We ran LC-ωPBE on tetragonal As2Ga4PSb (space group I-4, tetragonal) and found that its C33 is 142.8 GPa, its C44 is 70.71 GPa, its Voigt-Reuss-Hill Poisson ratio ν_VRH is 0.242, its theoretical Vickers hardness (H_v, empirical model) is 8.462 GPa, its longitudinal wave velocity of the polycrystalline aggregate is 5.520 km/s and its isotropic aggregate V_S is 3.220 km/s. When monoclinic BeCd2Se3 (space group Cc, monoclinic) is calculated with DD-r2SCANH, the calculated lowest direct band-gap energy E_dir is 2.673 eV. We ran AM05 on monoclinic Al3GaN4 (space group C2/m, monoclinic) (remark: doubtful: it includes the strain energy of another functional's geometry) and found that its formation energy is -1.11 eV per atom. When Y2ZnFe3 (space group R-3m) is calculated with DFT (PBEsol), the C13 is 72.52 GPa, the C33 is 167.3 GPa, the C44 is 35.25 GPa, the highest spin magnetic moment among all atomic sites is 1.668 Bohr magnetons, the Voigt-Reuss-Hill Poisson ratio ν_VRH is 0.323 and the longitudinal wave velocity of the polycrystalline aggregate is 4.774 km/s. We ran PET-OMat-S (machine-learned potential) on Al3PAs2 (space group Imm2) (at 2 GPa) and found that its mean κ_lat (T = 300 K) is 45.57 W/mK and its Tr(κ_L)/3 at 300 K with zero isotopic mass variance is 45.57 W/mK. We ran HSE12s+SOC on orthorhombic At2Cs2KNaO (space group Immm, orthorhombic) and found that its calculated E_gap is 2.55 eV. We ran HSE12s on orthorhombic Hf2N (space group Pnnm, orthorhombic) and found that its calculated E_gap is 0.00 eV. We ran DFT (LDA) on Ba2IrO4 (space group I4/mmm) (-1% biaxial strain in the (110) plane) and found that its density of states within about 0.2 eV of the Fermi energy is 0.531 states/eV per atom.